DFT results

r²SCAN predicts that YMg6Ag2 (P4/mmm) has an atomic volume of 22 Å3/atom.
r2SCAN+rVV10 gives Ag5PTe2Se4 (Amm2) an atomic volume of 25 Å3/atom.